HSE06 ΔSCF on r2SCAN geometries run on zinc-blende cadmium telluride, vacancy–As defect pair (VTe–AsTe), charge +1, atom: As with 4 Cd at 2.54 to 2.61 Å, part of the defect (remark: such values missed their lab check) finished: ΔEB(As 3d) relative to As_Te (q = -1) = 0.61 eV
PBEsol ΔSCF on r2SCAN geometries run on cubic boron arsenide [F-43m, #216], vacancy–As defect pair (VB–AsB), charge -1, atom: As with 3 B at 2.07 Å, 2.0 Å from the defect (remark: such values missed their lab check; one k-point can split like atoms by about 0.3 eV) finished: change in arsenic 3d binding energy from its perfect-crystal value = -1.65 eV
HSE06 ΔSCF on r2SCAN geometries run on zinc-blende gallium arsenide, Be–As defect pair (BeGa–AsGa), charge -1, atom: As with 1 Be at 2.29 Å and 3 Ga at 2.45 Å, 2.3 Å from the defect (remark: such values missed their lab check; one k-point can split like atoms by about 0.3 eV) finished: change in arsenic 3d binding energy from its perfect-crystal value = -0.44 eV